Computed values

Q: What does PBEsol give for ordered Ge5Sn1.5Si0.5C [Cm] (uniaxially strained by +2.4% along [010])?
A: The cell volume per atom is 22 Å^3/atom.

Q: What does r2SCAN+SOC give for A15 V3Sn [Pm-3n] (ε_biax = -0.5% in the (111) plane) (remark: doubtful: the average over energy may be far from the value at the Fermi level itself, and can even change the other way)?
A: The D(E) averaged from about 0.2 eV below to about 0.2 eV above EF is 1.419 states/eV per atom.

Task: estimate the PBEsol result for YNiSe3 [Pnma].
Answer: crystal density 6.597 g/cm³, mean nearest-neighbor separation 2.510 Å, unit cell dimension a 6.060 Å, b-axis length 9.044 Å, c-axis lattice parameter 7.064 Å and ⟨dNN⟩ (Se site, 2-fold coordination) 2.439 Å

Task: estimate the r2SCAN result for UPtCu4 [F-43m].
Answer: crystal density 13.49 g/cm³, mean nearest-neighbor separation 2.598 Å, unit cell dimension a 6.968 Å and ⟨dNN⟩ (Pt site, 16-fold coordination) 2.920 Å